Within DFT-r2SCAN, KScSe2 in No. 166 (remark: without LO-TO splitting) is found to have a highest optical phonon frequency at Γ of 279 cm⁻¹. Within N12, HfTa2Mo in No. 123 (remark: without LO-TO splitting) is found to have a highest optical phonon frequency at Γ of 218 cm⁻¹. ScCuRhSi2 in I-4m2 was studied in SevenNet-l3i5 (machine-learned potential) (remark: without LO-TO splitting), where its highest optical phonon frequency at Γ equals 492 cm⁻¹. Mg3IrAu2 in No. 123 was studied in PET-OMAD-S (machine-learned potential) (remark: without LO-TO splitting), where its highest optical phonon frequency at Γ equals 316 cm⁻¹. CaAuInGa in No. 12 was studied in PET-OMat-S (machine-learned potential) (remark: without LO-TO splitting), where its highest optical phonon frequency at Γ equals 185 cm⁻¹. AuAlS2 in Pccm was studied in rev-vdW-DF2 (remark: without LO-TO splitting), where its highest optical phonon frequency at Γ equals 496 cm⁻¹. Within HSE06+D3(BJ), PbCl4 in No. 15 (at 3 GPa) (remark: without LO-TO splitting) is found to have a highest optical phonon frequency at Γ of 365 cm⁻¹. Within HSE06+D3(BJ), ordered In1.5Al0.5S3 in No. 8 (+2.4% shear strain between [100] and [010]) (remark: without LO-TO splitting) is found to have a highest optical phonon frequency at Γ of 556 cm⁻¹.